Simulation summary

At the r2SCAN meta-GGA level, AlCTi2V (space group P4/mmm, tetragonal) shows a resistivity times mean free path along worst axis of 98.4 ×10⁻¹⁶ Ω m².